r2SCAN gives a C dangling bond (backed by three Si, a C adatom on the hollow site) near the interface of SiO2 on the polar faces of 4H-SiC (model 3) (0.4 Å into the amorphous SiO2 from interface 1, the Si face (0001) of 4H-SiC against SiO2) (remark: one site in one model; shallow levels aren't counted) a stable charge state at the VBM of 4H-SiC of 0.00 e and a stable charge state at the CBM of 4H-SiC of -1 e.